Calculated properties

(001)-oriented polar orthorhombic ZrO₂ (space group Pca2_1) between short-circuited (110)-oriented molybdenum electrodes, 8 cation planes thick, bcc Mo strained to fit the film, abrupt single-domain model, polarization counted from cubic fluorite, with 1/2 F added for each outermost cation at its top interface; r²SCAN+rVV10 (remark: not checked against measurements; such voltages were far off in lab checks, mostly with the wrong sign); built-in potential Vbi (n-type Schottky barrier at the top electrode minus that at the bottom, at D = 0): 0.08 V
bare Ag(111), ordered monolayer of the carboxylic acid C11H5F17O2 (R-COOH → RCOO* + ½ H2, R = 1H,1H,2H,2H-perfluorodecyl), 2.32 molecules per nm², 1 per cell; BEEF-vdW on rev-vdW-DF2 geometries (remark: this kind of calculation missed its lab check; such changes were mostly too negative); Φ_coated − Φ_uncoated: 0.74 eV
GaP, Pt_{Ga}, total magnetization (μB): 1 for q = -2, 0 for q = -3; hybrid DFT (HSE06) (remark: such values missed their lab check); spectral width of the emission at T = 0 K (h⁺ capture, initial q = -3): 0.14 eV
ordered Mg₀.₂₅Zn₀.₇₅Se (P-43m, No. 215), Wᵢ, alloy with ordered site occupancies; DD-RSH-CAM (remark: a lower state may be missing; this method missed its lab check); most positive stable charge state: 3 e; lowest stable defect charge state: -1 e
HCO adsorbed on Ni-terminated δ-Ni₂Si(100) (axes b < a < c) precovered with 15.3 Si per nm², in-plane cell area 1.05 nm²; rev-vdW-DF2 (remark: this method missed its lab check on clean surfaces); formation energy relative to CH₄(g), H₂O(g) and H₂(g): 0.93 eV; weakening of adsorption relative to the clean surface (positive if weaker): -0.49 eV
Nb (Im-3m, No. 229), cleavage on the (211) plane, stepped cut, 2.86 × 9.34 Å cell; DFT (r2SCAN) (remark: not checked against measurements; r2SCAN probably overstates the clean faces' magnetism); relaxed cleavage energy (sum over both faces, most stable structure found in r2SCAN): 4.88 J m-2
AlF adsorbed on Rh(100); rev-vdW-DF2; minimum bond length from adsorbed-species aluminum to surface rhodium: 2.55 Å; intramolecular Al–F bond length of the adsorbed species: 1.66 Å
amorphous InGaZnO4 with 6.9 OH per nm², band of the symmetric W-F stretch of F bonded to W (one mode per cell) at the reacting site after the step O-WF5* + H2O → O-WF4(OH)* + HF (earlier: WF6 binds at O-H and loses F as HF), 1.2 nm² cell; rev-vdW-DF2 (remark: such values missed their lab check in r2SCAN+rVV10; one small patch, and a learned potential made the glass; the product may have lower forms); ω_harm: 626 cm-1
Mo((CH3)3CN)(N(CH3)2) adsorbed on Mo/Si-terminated tetragonal MoSi2(110); r²SCAN+rVV10//rev-vdW-DF2 (remark: the same calculation in rev-vdW-DF2 missed its lab check); formation energy taking Mo(s), CH₄(g), NH₃(g) and H₂(g) as the reference states: 3.80 eV
bare Si(001)-2×1, band of the Ge-O stretch of OH bonded to Ge (one mode per cell) at the reacting site after the step H2O(g) → OH* + H* (at neighbouring atoms of two dimers in one row (bare Ge and bare Ge)), in-plane cell area of 2.4 nm²; r²SCAN+rVV10 (remark: the product may have lower forms); ⟨d⟩ of the stretching bonds: 1.807 Å; interatomic force constant along the bond axis, from the Cartesian Hessian: 18.4 eV/Å²
α-Bi₂Se₃, Pdᵢ; r²SCAN+rVV10 with HSE06 band edges (remark: a lower state may be missing; a further charge may be stable; this method missed its lab check); lowest stable defect charge state: 0.00 e
hydroxyl-covered monoclinic ZrO₂(-111) with a bridging OH density of 4.5 × 10¹⁴ cm⁻², surface Zr atom (bonded to 7 O and H; 1.2 Å below the adsorbate-free surface's top heavy atom) beside intact adsorbed SiH2(NHtBu)2, adsorbate coverage of 0.75 per nm²; PBEsol ΔSCF on r²SCAN+rVV10 geometries (remark: its lab check passed, but had no case like this; a bond of the surface opens; less sure for a transition metal in a compound); ΔBE(Zr 3d5/2) vs. the substrate peak: 0.30 eV
amorphous-phase GeSe, reaction Ge-Se + H2 → Ge-H + H-Se of one molecule with one Ge-Se bond, for a single 2.48 Å bond selected for its low transition-state energy, attacked Ge coordinated by 2 Se and 2 Ge, leaving Se by 2 Ge, Ge–Se–Ge angle 86°; r²SCAN+rVV10 (remark: a learned potential made the glass; other bonds change too); zero-point energy correction to the reaction energy (relative to the free gas and the empty glass): 0.13 eV
S adatom on the mixed Co/Si-terminated CoSi₂(110) surface, 1.2 S atoms per nm², energetically preferred site; rev-vdW-DF2; S z-coordinate relative to the top atoms of the clean slab (positive towards vacuum): 1.48 Å; S–Co NN distance: 2.22 Å; S–Si NN distance: 2.34 Å; QTAIM charge of S: -0.86 e
reaction HfHCpCl* → HfH(Cp)* + Cl* on Hf/N-terminated HfN(100); optB88-vdW//rev-vdW-DF2 (remark: the same calculation in rev-vdW-DF2 missed its lab check); Ea from the adsorbed reactant: 0.85 eV
(001)-oriented polar orthorhombic HfO₂ (space group Pca2_1) between short-circuited (110)-oriented tungsten electrodes, 8 cation planes thick, bcc W strained to fit the film, abrupt single-domain model, polarization counted from cubic fluorite, with 1/2 O added for each outermost cation at its top interface, polarized away from the top interface; r²SCAN+rVV10 (remark: not checked against measurements); zero-field OOP polarization of the mid-film geometry (ref. cubic fluorite): 57.3 μC/cm2; electric displacement field at the center of the film: 58.1 μC/cm2; out-of-plane strain ε33 at the film's midplane (reference: bulk at the same in-plane lattice): -0.2 %; average out-of-plane polar off-centering of cations relative to anions in the bulk: 0.29 Å
TiSi₂ (Cmcm, No. 63), Clᵢ, ground-state configuration, 4 Si and 3 Ti around Cl, matrix Si forced out of lattice positions, Cl supplied by HCl with loss of H₂; DFT (r2SCAN) (remark: not checked against measurements); solution energy E_sol excluding zero-point energy: 6.96 eV; E_sol (with ZPE): 6.98 eV
OH-terminated α-cristobalite SiO₂(101) bearing 4.9 single Si–OH groups per square nanometer, S atom (in FeHS; bonded to H and Fe; accepting an H bond from O) of the adsorbed product of the step O-Fe(C5H5)* + H2S → O-Fe(SH)* + CpH (earlier: FeCp2 binds at O-H and loses Cp as CpH), adsorbate coverage of 0.61 per nm²; r²SCAN+rVV10 (remark: the product may have lower forms); sulfur–hydrogen bond length: 1.35 Å; sulfur–iron bond length: 2.24 Å; H···A hydrogen-bond length (accepted from O): 2.23 Å; vertical offset Δz from the highest non-H atom of the pre-adsorption surface: 2.0 Å
layered hexagonal AlN co-doped with 8.33 cat% Zn and 8.33 cat% Hf, held flat, lattice-matched in plane to wurtzite (0001), biaxially strained by -2%, one SQS supercell (Al₄₀Zn₄Hf₄N₄₈); DFT (r2SCAN) (remark: not checked against measurements); energy above the wurtzite film: 508.3 meV per formula unit
C diffusion along the coincidence interface of Ru(0001) with N-terminated wurtzite AlN(000-1), commensurate 4:3 interface supercell, rotated 30°, AlN strained 0.5%/0.5%; RPBE (remark: the same calculation in r2SCAN missed its lab check; an idealized interface); activation energy for diffusion along [2-1-10] (including any defect formation energy): 1.46 eV; activation energy for diffusion along [01-10] (including any defect formation energy): 1.46 eV; activation energy in the easiest direction minus the bulk value: 0.07 eV; activation enthalpy of s·δ·Dgb relative to volume diffusion, lowest-energy direction: -0.51 eV
amorphous InZnO_x (In/Zn = 1/2), O atom (bonded to 1 In and 3 Zn; 3.08 Å from the defect) at an O vacancy (charge +2; the missing O was bonded to 4 Zn; nearest metals Zn at 2.0 Å, Zn at 2.4 Å, Zn at 2.8 Å, Zn at 2.8 Å and Zn at 3.1 Å); LAK on r²SCAN geometries (remark: such values missed their lab check; a learned potential made the glass; includes a lasting rearrangement of the glass); ¹⁷O quadrupolar coupling constant C_Q: -2.24 MHz
gas-phase ion-pair formation e⁻ + Si(SiMe3)Cl3 → SiCl3⁻ + SiMe3⁺ + e⁻; CCSD(T)//ωB97X-D3(BJ) (remark: not checked against measurements); thermodynamic threshold (T = 0 K): 6.96 eV
monoclinic HfO₂ (P2₁/c, No. 14), (Y_{Hf}–Zr_{Hf}) defect complex, charge 0, spin 1/2, about C1 symmetry, nucleus: Hf with 7 O at 2.05 to 2.18 Å, 2.16 Å from the atom with the most spin; DD-PBE0 on HSE06 geometries; site spin magnetisation (Voronoi-cell integration): -0.014 electrons
TaN (P-62m, No. 189), interstitial bromine diffusion, stable configuration: substitutional Br on the N sublattice plus the ejected N atom; RPBE on rescaled r²SCAN geometries (remark: not checked against measurements; the small cell strains the interstitial, raising its energy; the small cell strains the saddle, raising its energy; a lower path may have been missed); migration barrier for 3D diffusion without ZPE correction: 4.34 eV; migration energy Em for three-dimensional diffusion including r2SCAN ZPE: 4.33 eV